First-principles data

gaseous Co(C9H21Si2)2 (C9H21Si2 has SMILES C[Si](C)(C)C=C[CH-][Si](C)(C)C), from the crystal with space group P21/c, 4 formula units per primitive cell by r²SCAN on an unrelaxed geometry taken from a crystal → E[S = 3/2] − E[S = 1/2] 162 kJ/mol, E[S = 5/2] − E[S = 1/2] 506 kJ/mol
gaseous Cu(C10H12NO)2 (C10H12NO has SMILES CC(C)N=c1cccccc1[O-]), from the crystal with space group P41212, 4 formula units per primitive cell by r²SCAN on an unrelaxed geometry taken from a crystal → E[S = 3/2] − E[S = 1/2] 202 kJ/mol